[RPBE//r2SCAN+rVV10] clean AlN(000-1)-2×2 with Al adatoms, reaction AlCH3(g) → AlCH3* (adsorption of a growth species), 1.00 nm² cell (remark: not checked against measurements): adsorption energy (negative if bound) = -3.35 eV
[BEEF-vdW on rescaled rev-vdW-DF2 geometries] B/W(100), 1.2 B/nm², most stable site (remark: the same calculation in rev-vdW-DF2 missed its lab check on pure metals): adsorption energy (B taken from gaseous BH3 minus 3/2 H2, negative if exothermic) = -2.30 eV
[BEEF-vdW on rescaled rev-vdW-DF2 geometries] atomic B on the Si/Ti-terminated C54-TiSi2(131) surface, axes a < b < c, 1.4 B atoms/nm², most stable site (remark: the same calculation in rev-vdW-DF2 missed its lab check on pure metals): adsorption energy (B taken from gaseous BH3 minus 3/2 H2, negative if exothermic) = -0.64 eV
[r2SCAN+rVV10 on rescaled rev-vdW-DF2 geometries] atomic B on the Rh(100) surface, 1.7 B atoms/nm², most stable site (remark: the same calculation in rev-vdW-DF2 missed its lab check on pure metals): adsorption energy (B taken from gaseous BH3 minus 3/2 H2, negative if exothermic) = -2.47 eV